Simulation summary

AlY2LiO in No. 123
functional: DFT-r2SCAN
atomic volume: 18.6 Å3/atom

C18H20N4O8 in No. 2
functional: r2SCAN+rVV10
ΔEf: -0.40 eV/atom

TeSe2 in No. 1
functional: r2SCAN+rVV10 shifted to the HSE06 gap
static index of refraction (electronic only): 3.87
optical permittivity ε_opt: 15.0
real refractive index (589 nm): 4.58
birefringence in the long-wavelength limit: 0.670
birefringence (λ = 589 nm): 1.415
direct-transition absorption onset at α = 1 × 10⁴ cm⁻¹: 1.15 eV

C6H4N2O6 in P21/c
functional: r2SCAN+rVV10
hole effective mass along [100]: 2.1 m_0
hole eff. mass (b direction): 2.1 m_0
c-axis hole mass mh,c: 40 m_0

Nb2TaS6 in No. 12
functional: r2SCAN+rVV10
magnitude of CQ(Nb): 48.1 MHz
frequency of the uppermost Nb NQR line: 7.98 MHz

AuCuTaTi in No. 99
functional: DFT-r2SCAN
small-sphere absorption in water over the 400–700 nm range: 11 μm²/μm³
small-sphere absorption in water over the 700–1350 nm range: 4.2 μm²/μm³

BaTcBr6 in C2/m
functional: r2SCAN+rVV10 shifted to the HSE06 gap
theoretical absorption threshold measured from the band-gap energy: 0.28 eV
direct-transition absorption onset at α = 10 × 10⁴ cm⁻¹: 2.77 eV
direct-transition absorption coefficient α(589 nm): 0.00 per μm
ideal PCE at 0.5 μm absorber thickness (direct transitions only): 10.9 %

Y3CoC4 in Immm
functional: DFT-r2SCAN
principal component of the electric field gradient at the cobalt site: 2.09 ×10²¹ V/m²
ηQ(Co): 0.70
magnitude of CQ(Co): 21.3 MHz
frequency of the uppermost Co NQR line: 4.32 MHz
principal component of the electric field gradient at the carbon site: -2.19 ×10²¹ V/m²
ηQ(C): 0.64

Pt9Mn2Mg in No. 123
functional: DFT-r2SCAN
N(EF): 0.77 per eV per atom

SnHg2Cs2I4 in No. 139
functional: r2SCAN+rVV10
average net Bader charge per Cs atom: 0.82 e
average net Bader charge per Hg atom: 0.01 e
average net Bader charge per Sn atom: 0.88 e
average net Bader charge per I atom: -0.63 e

Ba4SbTeI2 in P2/m
functional: r2SCAN+rVV10
DOS(EF) (with SOC): 0.31 per eV per atom

NbHf2ScN4 in No. 10
functional: DFT-r2SCAN
G-modulus: 166 GPa
Young's modulus E: 413 GPa
Poisson ratio (ν): 0.24
D_calc: 10.1 g/cm³
bulk modulus B: 268 GPa
universal anisotropic index: 0.37

Rb2PO3 in C2/m
functional: DFT-HSE06
theoretical band gap Eg: 5.40 eV

Nb5Sr5O17 in No. 58
functional: DFT-r2SCAN
ε′(633 nm): 3.7
imaginary dielectric function ε2(633 nm): 0.07

ZrMnSe4 in No. 10
functional: r2SCAN+rVV10
magnitude of CQ(Zr): 8.49 MHz
frequency of the uppermost Zr NQR line: 2.39 MHz

RuCoAcO6 in No. 149
functional: r2SCAN+U
atomic volume: 13.1 Å3/atom